Calculated properties

[DFT-LDA] Ca₄LiSn₂ in R-3m, No. 166: ΔE_f = -0.64 eV per atom
[DFT (PBEsol)] Ni₅CoPd₃Pt in Pmm2, No. 25: ΔE_f = 0.01 eV per atom
[DFT (PBEsol)] TaRu₅Al₄ in P4/mmm, No. 123: ΔE_f = -0.62 eV per atom
[vdW-DF3-opt2] Zr4TiC2Se in P-6m2: ΔE_f = -0.85 eV per atom
[r2SCAN meta-GGA] In₂Ga₂SbTe₃ in Imm2, No. 44 (remark: doubtful: it includes the strain energy of another functional's geometry): ΔE_f = -0.23 eV per atom
[SevenNet-l3i5 (machine-learned potential)] ScMnGe in Pnma, No. 62 (remark: not the ground state): ΔE_f = -0.57 eV per atom
[SevenNet-0 (machine-learned potential)] Mn2InN in P63/mmc (remark: not the ground state): ΔE_f = -0.12 eV per atom
[DFT (PBEsol)] Ba2Ag3Se2S2 in I4/mmm: ΔE_f = -0.95 eV per atom
[BLYP] Pd₃NiAu₂ in P4/mmm, No. 123, ferromagnetically ordered (remark: doubtful: it includes the strain energy of another functional's geometry): ΔE_f = 0.06 eV per atom
[PET-OMat-S (machine-learned potential)] TaMoCo₃Cu in R3m, No. 160: ΔE_f = 0.00 eV per atom
[DFT-LDA] Ba₂BiH in P4/nmm, No. 129 (remark: doubtful: it includes the strain energy of another functional's geometry): ΔE_f = -0.91 eV per atom
[r2SCAN meta-GGA] Rb2CdGeSe4 in C2: ΔE_f = -0.90 eV per atom
[r2SCAN meta-GGA] Ag4CuBr5 in R3m: ΔE_f = -0.48 eV per atom
[SevenNet-0 (machine-learned potential)] NbCo₂Pt in P4/mmm, No. 123: ΔE_f = -0.33 eV per atom
[rVV10] Na₂PbSiSe₄ in I-42m, No. 121: ΔE_f = -0.73 eV per atom
[DFT (PBEsol)] Na₂MgZrSeS₃ in C2/m, No. 12, ordering with C2/m symmetry, 44% of pairs unlike: ΔE_f = -1.42 eV per atom